Simulation summary

We ran r²SCAN on HSE06 geometries on a pair made of a F-on-O substitution and H at an interstitial site in o-HfO<sub>2</sub> [#29] (charge -1, spin 1/2, on the O site with 3 Hf at a mean 2.10 Å, about C1 symmetry, nucleus: Hf with 1 H at 1.98 Å, 6 O at 2.07 to 2.58 Å and 1 F at 2.54 Å, with the most spin) (remark: hardly checked against measurements for such a metal; this charge is never the stable one; the electron may be partly the host's own; the orbital term is left out, and may be large; the isotropic part lacks core polarization) and found that its isotropic ¹⁷⁷Hf hyperfine coupling a is 36.4 MHz and its axial ¹⁷⁷Hf hyperfine coupling b (A∥ = a + 2b) is 4.67 MHz.